First-principles data

Within r2SCAN, the Ag-Zn-Al compound AgZnAl (space group P3m1, no. 156) is found to have a swelling on filling with Li of 32.7 %, a mean voltage on filling with Li of 0.24 V, a mean binding energy of Li in the voids of 0.24 eV, a Li atoms taken up per formula unit of 1 and an energy above rivals once filled with Li of 126 meV per atom.
Within r2SCAN+U, alpha-Cu3V2O8 (space group P-1, no. 2) is found to have a swelling on filling with Li of 10.3 %, a mean voltage on filling with Li of 2.97 V, an energy above rivals once filled with Li of 34 meV per atom, a Li atoms taken up per formula unit of 2 and a mean binding energy of Li in the voids of 2.97 eV.
Within r2SCAN+U, yttrium vanadium oxide (Y2VO5) (space group C2/c, no. 15) is found to have a swelling on filling with Li of 10.0 %, a mean voltage on filling with Li of 1.14 V, an energy above rivals once filled with Li of 150 meV per atom, a Li atoms taken up per formula unit of 1 and a mean binding energy of Li in the voids of 1.14 eV.